Simulation summary

NaLiSn2Br6 in R3 by PET-MAD-S 1.6 (machine-learned potential) -> lowest optical phonon at the zone centre (negative if imaginary) 32.81 cm⁻¹
YZn2Zr in Amm2, No. 38 by PET-MAD-S 1.6 (machine-learned potential) -> lowest optical phonon at the zone centre (negative if imaginary) 103.1 cm⁻¹
RbScTe2 in R-3m, No. 166 by PET-MAD-S 1.6 (machine-learned potential) -> lowest optical phonon at the zone centre (negative if imaginary) 71.70 cm⁻¹, mean lattice thermal conductivity at 300 K 3.263 W/(m K), lattice thermal conductivity across the c axis at 300 K 3.460 W/(m K), lattice thermal conductivity along the c axis at 300 K 2.868 W/(m K), mean lattice thermal conductivity at 300 K with a single isotope of each element 3.315 W/(m K)
GaMgPd in P-6m2, No. 187 by r2SCAN -> lowest optical phonon at the zone centre (negative if imaginary) 82.01 cm⁻¹, resistivity from phonons at 300 K (in the basal plane) 6.882 μΩ cm, resistivity from phonons at 300 K (along c) 17.01 μΩ cm, electron-phonon coupling constant λ 0.314, electrons' mean free path at 300 K 14.74 nm
CuInMn2S4 in I-42m, No. 121 by PBEsol -> lowest optical phonon at the zone centre (negative if imaginary) 74.07 cm⁻¹
ordered HgSe0.75Te0.25 in Pmm2, No. 25 by PET-OMat-S (machine-learned potential) -> lowest optical phonon at the zone centre (negative if imaginary) 19.77 cm⁻¹
Ta2MoRh in P4/mmm by PBEsol (remark: doubtful: differences from other cells or methods may come from unequal k-meshes, smearings or other settings) -> lowest optical phonon at the zone centre (negative if imaginary) 101.7 cm⁻¹
Ti2NbCN2 in Imm2 by PBEsol -> lowest optical phonon at the zone centre (negative if imaginary) 194.3 cm⁻¹, electron-phonon coupling constant λ 0.600, electrons' mean free path at 300 K 4.804 nm
Pd3Zn in Pm-3m, No. 221 by HSE06 -> lowest optical phonon at the zone centre (negative if imaginary) 131.5 cm⁻¹
AgNTi2Zr in P4/mmm, No. 123, +2% uniaxial deformation along [110] by HSE06 -> lowest optical phonon at the zone centre (negative if imaginary) 117.8 cm⁻¹
Bi2CuO6V in C2/m, No. 12, cell parameters taken from CuBi2MnO6 by PET-OMat-S (machine-learned potential) -> lowest optical phonon at the zone centre (negative if imaginary) -46.39 cm⁻¹
AsCuSeSn in R3m, No. 160 by LDA -> lowest optical phonon at the zone centre (negative if imaginary) 44.14 cm⁻¹
AgCo3NbTa in R3m, No. 160, cell parameters taken from TaNbCo3Cu by SevenNet-l3i5 (machine-learned potential) -> lowest optical phonon at the zone centre (negative if imaginary) -46.26 cm⁻¹
YAgSn2S4 in P2/m, +2% uniaxial strain along [001], other dimensions held by r2SCAN -> lowest optical phonon at the zone centre (negative if imaginary) -64.00 cm⁻¹
CuGa7 in Fm-3m by PET-OMat-S (machine-learned potential) -> lowest optical phonon at the zone centre (negative if imaginary) -38.47 cm⁻¹
titanium nitride bromide (TiNBr) in R-3m, No. 166, -3% uniaxial deformation along [11-20] by rVV10 -> lowest optical phonon at the zone centre (negative if imaginary) 75.02 cm⁻¹